{"compound": "β-Si3N4(0001) (NH2: 6.0 nm⁻², NH: 6.0 nm⁻²)", "system": "band of the Si-N stretch of NH2 bonded to Si (mixed with the motion of the slab's own bonds; one mode per cell) at the reacting site before the step N-H* + Si(nPr)Cl3 → N-Si(nPr)Cl2* + HCl, 1.5 nm² cell", "method": "GGA-PBEsol", "remark": "such values missed their lab check in r2SCAN+rVV10", "band position (harmonic approximation) [cm⁻¹]": 821}
{"compound": "H-covered Si(001)-2×1", "system": "band of the wag of SiH2 bonded to two Si (one mode per cell) at the reacting site before the step H* + H* → H2(g) (with one atom from each of two neighbouring top atoms that aren't dimerised (SiH-H and GeH-H); each site atom also has an outer H), 2.4 nm² cell", "method": "r2SCAN+rVV10", "band position (harmonic approximation) [cm⁻¹]": 657, "harmonic frequency with H replaced by D [cm⁻¹]": 498}
{"compound": "a-SiO2 terminated by OH at an areal density of 4.1 nm⁻²", "system": "band of the Si-O stretch of OH bonded to Mo and Si (mixed with the motion of the slab's own bonds; one mode per cell) at the reacting site before the step O-H* + O-MoCl4* → (O)2MoCl3* + HCl (earlier: MoCl5 binds at O-H and loses Cl as HCl), 1.5 nm² cell", "method": "rev-vdW-DF2", "remark": "such values missed their lab check in r2SCAN+rVV10; one small patch, and a learned potential made the glass; less sure, as it couples to atoms that were held", "band position (harmonic approximation) [cm⁻¹]": 813}
{"compound": "zincblende SiGe", "system": "hydrogen–phosphorus defect pair (H_{i}–P_{Ge}), an ordered alloy, charge 0, C3v symmetry, local vibrational mode: the 3rd highest of 4, 2-fold degenerate", "method": "HSE06 at r2SCAN's lattice", "ω_harm (64-site cell, 1 k-point) [cm⁻¹]": 451}
{"compound": "hydroxylated α-Al2O3(0001) slab bearing 15.3 bridging OH per square nanometer of surface", "system": "band of the rock of CH3 bonded to C (the lower in wavenumber of 2 such; 2 modes per cell) at the reacting site after the step O-H* + Hf(MeCp)2Me(OMe) → O-Hf(MeCp)2(OMe)* + CH4, 1.4 nm² cell", "method": "GGA-PBEsol", "remark": "such values missed their lab check in r2SCAN+rVV10; the product may have lower forms", "harmonic band position averaged over modes with intensities as weights [cm⁻¹]": 951}
{"compound": "a-InGaZnO4 terminated by OH at an areal density of 6.9 nm⁻²", "system": "band of the bend of OH bonded to In and Zn (mixed with the bend of OH bonded to two Zn; the lower in wavenumber of 2 such; one mode per cell), 1.2 nm² cell", "method": "r2SCAN+rVV10", "remark": "such values missed their lab check in r2SCAN+rVV10; one small patch, and a learned potential made the glass", "band position (harmonic approximation) [cm⁻¹]": 602, "harmonic frequency with H replaced by D [cm⁻¹]": 458}
{"compound": "hydroxylated monoclinic HfO2(-111) slab carrying 2.3 bridging and 2.3 terminal OH groups per square nanometer", "system": "band of the Hf-O stretch of OH bonded to Hf (one mode per cell) at the reacting site before the step O-H* + MoO2Cl2 → O-MoO2Cl* + HCl, 1.3 nm² cell", "method": "GGA-PBEsol", "remark": "such values missed their lab check in r2SCAN+rVV10; less sure, as it couples to atoms that were held", "band position (harmonic approximation) [cm⁻¹]": 513}
{"compound": "4H-SiC", "space_group": "P63mc", "system": "N on C's site next to interstitial O, 4H polytype, charge -1, Cs symmetry, local vibrational mode: the 2nd highest of 2 found about its light atoms, mostly of atoms other than the defect's O and N, in a phonon gap", "method": "r2SCAN meta-GGA", "remark": "its lab check passed, but had no case like this; further local modes may be missing", "harmonic wavenumber ν̃ [cm⁻¹]": 664, "harmonic vibrational frequency with ¹⁸O substituted for ¹⁶O at the defect O atom [cm⁻¹]": 663, "harmonic vibrational frequency with the defect's ¹⁴N replaced by ¹⁵N [cm⁻¹]": 662}